Computed values

crystal  case  theory  D(E) averaged from about 0.2 eV below to about 0.2 eV above EF [states/eV per atom]  spin polarization around the Fermi energy [%]  largest local magnetic moment (spin contribution) [μ_B]
Mo2Fe  slab model of the (001) surface, about 13 Å thick ({110} on the underlying cubic axes), with Re for the outermost Mo  PBE  0.990  1.60  2.368